Computed values

r2SCAN predicts that the (001) surface plane of SnHfO4 (No. 14) (t_film = 5.3 Å) has an ionization potential of 7.1 eV.